We ran r2SCAN on vacancy-mediated germanium diffusion in Ti2AlN (#194) (on Al's site, paired with a vacancy of Al) and found that its μ(Ge) at the transition state is 0 μB, its transition-state relaxation volume is -0.2 Å3, its closest Ge-Ti contact in the saddle-point configuration is 2.77 Å and its closest Ge-Al contact in the saddle-point configuration is 2.99 Å.